DFT results

The reaction O-H* + HfI4 → O-HfI3* + HI on Cu2O(100) with 5.6 bridging OH per nm² (a model of copper's native oxide) (1.43 nm² cell) was studied in rev-vdW-DF2//r²SCAN+rVV10 (remark: not checked against measurements), where its energy change of reaction from isolated reactants to adsorbed products equals -0.75 eV, its net reaction energy with reactants and products at infinite separation equals -0.64 eV, its ΔE_r for non-interacting reactants going to non-interacting products, with the surface annealed equals -0.86 eV and its desorption energy of the gaseous by-product equals 0.11 eV.
The reaction PhCOOH → C7H5O2* + H* (by C-H scission; PhCOOH = benzoic acid) on W(110) (clean surface) (1.13 nm² cell) was studied in optB88-vdW//r²SCAN+rVV10 (remark: not checked against measurements), where its energy change of reaction from isolated reactants to adsorbed products equals -3.46 eV.
The reaction Si-CH3 + H2 → Si-H + CH4 of one molecule with one Si-CH3 bond in OSG (SiCOH) with two methyl groups per three Si atoms (modeled as Si27C18O45H54) (mean over 3 typical bonds) was studied in r²SCAN+rVV10 (remark: this method missed its lab check on reaction energies; the glass is a bond-switching model), where its final-state energy relative to the free reactant molecule and pristine glass (by-product in the gas phase, negative if exoergic) equals -0.02 eV.
the reaction MoOCl2* → MoOCl* + Cl* on Mo/N-terminated β-Mo2N(001) was studied in RPBE//rev-vdW-DF2 (remark: this method puts whole depositions too far uphill), where its ΔE of reaction with adsorbates at infinite separation equals -0.49 eV.
The reaction [C4H7O]* + MoCl5 → Cl* + [C4H7O]MoCl4* at a full inhibitor layer of butanal (bound by butanal → C4H7O* + ½ H2; 5.6 per nm²) on bare TiN(100) slab (1.78 nm² cell) was studied in r²SCAN+rVV10 (remark: not checked against measurements; other bonds change too), where its energy change of reaction from isolated reactants to adsorbed products equals -2.57 eV.
The reaction Si-O + HF → Si-F + H-O of one molecule with one Si-O bond in carbon-doped oxide (SiCOH) with one CH3 per Si (amorphous Si22C22O33H66 model) (at one 1.63 Å bond picked as typical, with the attacked Si bonded to 3 O and 1 C, and the leaving O to 2 Si at an angle of 133° to the bond) was studied in rev-vdW-DF2 on r²SCAN+rVV10 geometries (remark: the same calculation in r2SCAN+rVV10 missed its lab check on reaction energies; the glass is a bond-switching model), where its reaction energy ΔE referenced to the isolated molecule and the bare glass, negative if favorable equals -0.31 eV.
the reaction Al(iPr-amd)(CH3)* → Al(CH3)* + iPr-amd* on Al-terminated θ-CuAl2(001) (iPr-amd: N,N'-diisopropylacetamidinate) was studied in r²SCAN+rVV10//rev-vdW-DF2 (remark: this method puts whole depositions too far uphill), where its ΔE of reaction with adsorbates at infinite separation equals 0.21 eV.
Within RPBE//rev-vdW-DF2, *BH2 → *BH + *H over Cu(111) (remark: not checked against measurements) is found to have a ΔE of reaction with adsorbates at infinite separation of 0.26 eV.
The reaction O-H* + TiI4 → O-TiI3* + HI on amorphous SiO2 with 4.1 OH per nm² (1.45 nm² cell) was studied in ωB97M-V//r²SCAN+rVV10 (remark: not checked against measurements; one patch of a glass that a learned potential made; the slab has a lower form), where its energy change of reaction from isolated reactants to adsorbed products equals -0.94 eV, its net reaction energy with reactants and products at infinite separation equals -0.68 eV and its desorption energy of the gaseous by-product equals 0.26 eV.
Within r²SCAN+rVV10, the ligand transfer F* + SiCl4 → Cl* + SiFCl3, which hands Cl to a top Hf atom (originally bonded to 5 F and 3 O; already with 2 Cl in place of as many F; already 2.8 Å from its original site) on fluorinated m-HfO2(-111) with 18.3 F/nm² (1.31 nm² cell) (remark: not checked against measurements; other bonds change too; the starting surface has a lower form; the surface is metastable, as it has a lower form) is found to have a reaction energy ΔE = E(separated products) − E(separated reactants) of -0.09 eV and a product desorption energy of 0.88 eV.
Within RPBE//rev-vdW-DF2, *CH3CH2CH2C → *CH2CH2CH2C + *H over Ru(0001) (remark: not checked against measurements) is found to have a ΔE of reaction with adsorbates at infinite separation of 0.10 eV.
Within rev-vdW-DF2//r²SCAN+rVV10, the reaction Ru(tmm)(CO)3 → Ru(tmm)(CO)2* + CO (Ru(tmm)(CO)3 = tricarbonyl(trimethylenemethane)ruthenium) at a full inhibitor layer of acetylacetone (enol) (bound by Hacac + OH* → C5H7O2* + H2O; 3.1 per nm²) on amorphous Ta2O5 surface bearing 4.7 OH groups per nm² (1.27 nm² cell) (remark: not checked against measurements; one patch of a glass that a learned potential made; the slab has a lower form) is found to have an energy change of reaction from isolated reactants to adsorbed products of 0.95 eV and a net reaction energy with reactants and products at infinite separation of 1.01 eV.
the surface reaction AlI3_ads → AlI2_ads + I_ads on CoAl(110), Al/Co termination was studied in RPBE//rev-vdW-DF2 (remark: this method puts whole depositions too far uphill; an adsorbate has partly split; a bond is so stretched that an adsorbate may be little more than its pieces), where its ΔE of reaction with adsorbates at infinite separation equals -0.59 eV.
The reaction O-H* + Hf(NMe2)4 → O-Hf(NMe2)3* + HNMe2 (Hf(NMe2)4 = tetrakis(dimethylamido)hafnium) at a full inhibitor layer of acetylacetone (enol) (bound by Hacac + OH* → C5H7O2* + H2O; 3.0 per nm²) on monoclinic ZrO2(-111), hydroxylated (4.5 bridging OH per nm²) (1.33 nm² cell) was studied in r²SCAN+rVV10 (remark: not checked against measurements), where its energy change of reaction from isolated reactants to adsorbed products equals 1.92 eV.
the reaction SiH2F2* → SiHF2* + H* on Si-terminated CoSi2(111) was studied in RPBE//rev-vdW-DF2 (remark: not checked against measurements), where its ΔE of reaction with adsorbates at infinite separation equals -0.74 eV.
Within RPBE//rev-vdW-DF2, the reaction Al(N(CH3)2)2(iPr-amd)* → Al(N(CH3)2)(iPr-amd)* + N(CH3)2* on Al/Ni-terminated NiAl(110) (iPr-amd: N,N'-diisopropylacetamidinate) (remark: this method puts whole depositions too far uphill) is found to have a ΔE of reaction with adsorbates at infinite separation of -0.41 eV.
the surface step CHC* ⟶ CH* + C* on the silicon-terminated (112) facet of tetragonal MoSi2 was studied in optB88-vdW//rev-vdW-DF2 (remark: not checked against measurements; the surface itself rearranges), where its ΔE of reaction with adsorbates at infinite separation equals 0.55 eV.
Within rev-vdW-DF2, the bimolecular surface reaction of Al(CH3)2 and MoO2Cl2 adsorbates to Al(CH3)2Cl and MoO2Cl adsorbates on the (110) face of molybdenum (remark: this method puts whole depositions too far uphill) is found to have a ΔE of reaction with adsorbates at infinite separation of 0.05 eV.
Within r²SCAN on r²SCAN+rVV10 geometries, the reaction Si-N + NH3 → Si-NH2 + H-N of one molecule with one Si-N bond in amorphous SiOCN with 11% H (modelled as Si40O40N18C10H14) (mean over 3 typical bonds) (remark: the same calculation in r2SCAN+rVV10 missed its lab check on reaction energies; the glass is a bond-switching model; at some sites the attacked bond doesn't fully break) is found to have a reaction energy ΔE referenced to the isolated molecule and the bare glass, negative if favorable of 1.71 eV.
the elementary step SiH2I* + * → SiH2* + I* on Mo3Si(110) with Si termination was studied in optB88-vdW//rev-vdW-DF2 (remark: not checked against measurements), where its ΔE of reaction with adsorbates at infinite separation equals -0.33 eV.
Within optB88-vdW//rev-vdW-DF2, the elementary step Ni(PF3)* + * → Ni* + PF3* on NiSi(111) (Ni/Si termination) (remark: this method puts whole depositions too far uphill) is found to have a ΔE of reaction with adsorbates at infinite separation of 0.83 eV.
the reaction CCHCHCHCCHCHC* → CCHCHCHC* + CHCHC* on Rh(111) precovered with 3.0 I per nm² (1.01 nm² cell) was studied in optB88-vdW//rev-vdW-DF2 (remark: not checked against measurements), where its ΔE of reaction with adsorbates at infinite separation equals -0.38 eV.
Within RPBE//rev-vdW-DF2, the surface reaction Ta(CO)3_ads → Ta(CO)2_ads + CO_ads on Al3Ta(110), Al termination (remark: this method puts whole depositions too far uphill) is found to have a ΔE of reaction with adsorbates at infinite separation of 1.03 eV.
dissociation of adsorbed cyclo[CH(SiCl3)CHCHCHCH] into adsorbed Cp and adsorbed SiCl3 on Ru/Si-terminated CsCl-type RuSi(110) was studied in rev-vdW-DF2 (remark: not checked against measurements), where its ΔE of reaction with adsorbates at infinite separation equals -0.78 eV.
The reaction O-H* + W(NtBu)2(NMe2)2 → O-W(NtBu)2(NMe2)* + HNMe2 (first ligand exchange) on α-phase Al2O3(0001) surface after hydroxylation, with an areal density of bridging OH of 15.3 nm⁻² (1.37 nm² cell) was studied in ωB97M-V//r²SCAN+rVV10 (remark: not checked against measurements; other bonds change too), where its net reaction energy including product desorption, from separated reactants to separated products equals -1.59 eV and its energy of reaction from isolated reactants to adsorbed products, before any product desorbs equals -0.76 eV.
Within RPBE//rev-vdW-DF2, the reaction CH2N* → CH2* + N* on Co/Si-terminated CoSi(100) (remark: not checked against measurements) is found to have a ΔE of reaction with adsorbates at infinite separation of 0.41 eV.
The reaction P=O + NH3 → P(NH2)-OH of one molecule with one P=O bond in Si32P4O74 supercell representing PSG with Si/P = 8 (at one 1.45 Å bond picked as typical, with the attacked P bonded to 4 O, and the double bond's O to 1 P) was studied in r²SCAN on r²SCAN+rVV10 geometries (remark: the same calculation in r2SCAN+rVV10 missed its lab check on reaction energies; the glass is a bond-switching model; other bonds change too), where its reaction energy ΔE referenced to the isolated molecule and the bare glass, negative if favorable equals 0.79 eV.
The reaction Si-N + NH3 → Si-NH2 + H-N of one molecule with one Si-N bond in hydrogenated amorphous SiCN with 39 atomic percent hydrogen (simulated as Si36N22C28H54) (at one 1.72 Å bond picked as typical, with the attacked Si bonded to 2 N and 2 C, and the leaving N to 3 Si at angles of 113° and 121° to the bond) was studied in PBE0-D3(BJ) on r²SCAN+rVV10 geometries (remark: the same calculation in r2SCAN+rVV10 missed its lab check on reaction energies; the glass is a bond-switching model; other bonds change too; the attacked bond doesn't fully break), where its reaction energy ΔE referenced to the isolated molecule and the bare glass, negative if favorable equals 1.40 eV.
the elementary step SiCl<sub>2</sub>SiCl<sub>3</sub>* + * → SiCl<sub>3</sub>* + SiCl<sub>2</sub>* on Si-terminated TiSi<sub>2</sub>(111) in the C54 phase was studied in optB88-vdW//rev-vdW-DF2 (remark: not checked against measurements), where its ΔE of reaction with adsorbates at infinite separation equals -0.15 eV.
the reaction ZrCpCl2* → ZrCpCl* + Cl* on Si-terminated ZrSi2(021) (axes c < a < b) was studied in RPBE//rev-vdW-DF2 (remark: this method puts whole depositions too far uphill), where its ΔE of reaction with adsorbates at infinite separation equals 0.00 eV.
Within r²SCAN+rVV10//rev-vdW-DF2, the reaction TiF2* + H* → TiF* + HF* on Al-terminated Al3Ti(110) (remark: this method puts whole depositions too far uphill) is found to have a ΔE of reaction with adsorbates at infinite separation of 2.03 eV.
Within rev-vdW-DF2//r²SCAN+rVV10, the reaction O-H* + Hf(NMe2)4 → O-Hf(NMe2)3* + HNMe2 (with further changes of bonds; Hf(NMe2)4 = tetrakis(dimethylamido)hafnium) on 4H-SiC(0001), with one OH on each top Si atom (0.98 nm² cell) (remark: not checked against measurements; includes a surface proton's move; on the hexagonally stacked one of this polytype's two terraces) is found to have a ΔE_r for non-interacting reactants going to non-interacting products, with the surface annealed of -2.78 eV.